First-principles data

crystal; system; method; remark; shortest Ti–O bond [Å]; largest bonded Ti–O distance [Å]; Ti–O bond length to the adsorbate [Å]
hydroxylated (001) face of anatase-phase TiO2 bearing 4.7 terminal OH groups per square nanometer; "surface Ti atom (bonded to 5 O, and to O of the adsorbate; 1.6 Å below the adsorbate-free surface's top heavy atom; one of 3 alike) beside intact adsorbed Hf(OMe)4, adsorbed at an areal density of 0.78/nm²"; r2SCAN+rVV10; the real surface's full reconstruction is left out; 1.83; 2.03; 2.07